cubic GdNiSb in F-43m, no. 216 by r2SCAN meta-GGA => largest atomic moment 7.04 μB, magnetisation 0.00 T, lead of parallel spins over the best other order -4 meV per magnetic atom
rhombohedral Te in R-3m, no. 166 by r2SCAN+rVV10 => net moment 0.00 μB per atom
orthorhombic Al2CO in Pmc21, no. 26, (010) surface plane by HSE06, with the vacuum from r2SCAN => ionisation energy by HSE06 4.57 eV, electron affinity by HSE06 0.99 eV
Br–Si–O–Si–F dimer structure by VASP (PBE, half hole) => Si 2p shift of the right atom 1.91 eV
hexagonal DyNiZn in P-62m, no. 189, (11-21) surface plane by RPBE => adsorption energy of C by RPBE 2.43 eV
hexagonal NbAu2 in P6/mmm, no. 191 by r2SCAN meta-GGA => density 15.66 g/cm³, energy above competing phases -29 meV/atom, cohesive energy 4.59 eV/atom, states at Fermi level 0.27 per eV per atom
GaP grown in a hydrogen ambient (10^−1 bar, 800 °C, anion share 0.75) with Zn at a doping level of 10^16.97 cm⁻³ and given a post-growth anneal at 475 °C by VASP (PBEsol with hybrid band edges) => log10 of the holes per cm³ 16.94, acceptor level 0.0451 eV, log10 of the compensating charge per cm³ 14.98, supersaturation -0.798 eV
cubic SrF2 in Fm-3m by r2SCAN+rVV10 => energy of formation -4.28 eV per atom [observed: formation enthalpy = -1217.1 kJ/mol, or -4.2048 eV/atom (cubic, 298 K)]
rhombohedral Ge3Ir2Te3 in R-3, no. 148 by r2SCAN meta-GGA => energy of formation -0.40 eV per atom
trigonal BiSI in P3m1, no. 156 by r2SCAN+rVV10 => density 6.23 g/cm³, energy above competing phases 43 meV/atom, cohesive energy 2.82 eV/atom [observed: BiSI (paraelectric phase I, Pnma): density = 6.6 g/cm³]
Ir3Ag on Ir(111) by RPBE with the computational hydrogen electrode => overpotential of oxygen reduction 1.00 V, overpotential of hydrogen evolution 0.26 V
orthorhombic MnBrCl in Pmm2, no. 25 by r2SCAN+rVV10 => net moment 0.00 μB per atom
rhombohedral GeI2 in R-3, no. 148, (02-21) surface plane by r2SCAN+D4 => surface energy 0.14 J/m²
tetragonal Ca2CuN2 in I4/mmm, no. 139 by r2SCAN meta-GGA (remark: the magnetic order is undecided) => largest atomic moment 0.27 μB, magnetisation 0.15 T, size of the spin polarisation at Fermi level 80 %, lead of parallel spins over the best other order 3 meV per magnetic atom
tetragonal ZrVAs in I4/mmm, no. 139 by r2SCAN+rVV10 => density 7.28 g/cm³, energy above competing phases -69 meV/atom, cohesive energy 5.65 eV/atom, states at Fermi level 0.57 per eV per atom
Os/Ru(0001), 100 °C, 10 Pa by RPBE => lowest exchange energy with the second layer -0.13 eV, barrier of OH + H 0.75 eV